Calculations on a 2-atom Ru cluster on Mo(110), with half a layer of O in threefold hollows (2×1) (lowest form found, including any reaction with the surface) with r2SCAN+rVV10 (remark: may include a change of the surface itself; it reacts with the surface, and a lower structure may well be missing) yield a shortest Ru-Ru internuclear distance in the cluster of 2.87 Å, a d<sub>min</sub> to surface Mo of 2.32 Å, a Bader charge transfer from the cluster to the support (positive when the cluster loses electrons) of -0.77 e, a total Hirshfeld spin moment of the cluster of 0.0 μ_B and an adhesion energy from a single-point free-cluster reference at the supported geometry (positive if bound) of 9.11 eV.
Calculations on Cu on Zn's site next to interstitial H in wurtzite ZnO in P63mc (charge 0, atom: Zn with 4 O at 1.96 to 1.99 Å and 1 Cu at 2.67 Å, 2.7 Å from the defect) with r2SCAN ΔSCF (remark: such values missed their lab check, which had only other elements) yield a Zn 2p BE shift vs. pristine crystal of 0.00 eV, an initial-state Zn 2p binding-energy shift with respect to the pristine crystal of 0.09 eV and a final-state relaxation contribution to the Zn 2p BE shift from the perfect-lattice value of -0.09 eV.
With ωB97M-V//ωB97X-D3(BJ), we obtain for gaseous AlH(NCO)⁻ (anion of: hydrido(isocyanato)aluminium) a ground-state multiplicity of 1.
With RPBE on rescaled r2SCAN geometries, we obtain for interstitial N diffusion in RhSi (rhodium silicide) in Pnma (remark: not checked against measurements) a diffusion barrier along [010] without ZPE correction of 0.82 eV and a diffusion barrier along [010] with r2SCAN zero-point correction of 0.79 eV.
With r2SCAN-D4//ωB97X-D3(BJ), we obtain for the reactant complex of the gas-phase abstraction Al(CH3CH(CH3)O)(CH3)2 + CH3 → Al(CH3CH(CH3)O)(CH2)(CH3) + CH4 (spin doublet) (remark: not checked against measurements) a ΔH_298 with respect to the isolated reactants of -29.8 kJ mol⁻¹.
Calculations on a N<sub>O</sub>-v<sub>O</sub> pair in α-alumina (charge +2, spin 1/2, about C1 symmetry, nucleus: Al with 4 O at 1.75 to 1.96 Å and 1 N at 1.86 Å, 1.86 Å from the atom with the most spin) with HSE06 (remark: the isotropic part lacks core polarization) yield a ²⁷Al isotropic hyperfine coupling constant of -31.8 MHz and an axial part b of the aluminum-27 hyperfine interaction (A∥ = A<sub>iso</sub> + 2b) of 1.05 MHz.
With transition-state theory on rev-vdW-DF2//r2SCAN+rVV10 (no better than guessing on published processes), we obtain for the initial uptake of (cyclopentadienyl)tris(dimethylamido)hafnium after the inhibitor pyrrole (100 Pa; a layer with a one-molecule gap in each cell wherever it stays) on bare Cu(111) versus amorphous HfO2 with 6.7 OH per nm² (precursor at 10 Pa) (remark: this method missed its lab check on sticking probabilities; first steps on ideal surfaces, not a film's selectivity; one patch of a glass that a learned potential made; this approach missed its lab check on selectivity; uptake on Cu(111) is rough; uptake on HfO2 is rough) a lg of the substrate-to-substrate uptake rate ratio, Cu(111) divided by HfO<sub>2</sub>, T = 150 °C of -1.6.
Calculations on ClF(g) + e⁻ → Cl⁻(g) + F(g) with ωB97M-V//ωB97X-D3(BJ) (remark: not checked against measurements) yield a 0 K thermochemical threshold energy of -0.94 eV.
With r2SCAN, we obtain for an O atom (bonded to 1 In, 1 Ga and 2 Zn; 2.91 Å from the defect) at an O vacancy (charge 0; the missing O was bonded to 3 In; nearest metals In at 1.6 Å, In at 2.0 Å, In at 2.2 Å, Ga at 3.0 Å and Zn at 3.2 Å) in amorphous In-Ga-Zn-O (In:Ga:Zn = 4:2:3) (remark: not checked against measurements; a learned potential made the glass; with the core hole its sign may differ) a ΔE<sub>B</sub>(O 1s, initial state) with respect to the pristine-film O average of -0.06 eV and an initial-state ΔBE(O 1s) vs. the same atom without the defect of 0.24 eV.
Calculations on the reaction Si2H6(g) → Si2H5* + H* (dissociative adsorption) at the two atoms of one dimer (bare Si and bare Si) on clean strained Si(001)-(2×1), ε<sub>∥</sub> = +3.0% (A = 2.51 nm² per surface cell) with rev-vdW-DF2//r2SCAN+rVV10 (remark: not checked against measurements) yield an E<sub>ads</sub> before reaction (negative = bound) of -0.61 eV and an E<sub>rxn</sub> (product vs. separated reactants) of -2.36 eV.
Calculations on Co substituting for Si at the Σ3 (112)[1-10] symmetric tilt grain boundary in fluorite CoSi2 (number of solute atoms per unit GB area = 2.89 nm⁻²) with r2SCAN + Landauer transport (remark: this method missed its lab check on pure metals' clean boundaries; what a magnetic solute adds depends strongly on the functional; the functionals differ on the solute's moment; may not be converged) yield an increase in resistance-area product over the clean boundary of 0.29 fΩ m², a resistance–area product (RA) of 2.00 fΩ m², a mean electron reflection probability of 61.9 % and an areal Landauer conductance of 0.3092 ×10¹⁵ S/m².
Calculations on interstitial P in C in Fd-3m with r2SCAN (remark: the guest may have taken a host atom's site; this charge state isn't settled) yield a nearest-neighbor P-C distance (charge state +2) of 1.67 Å.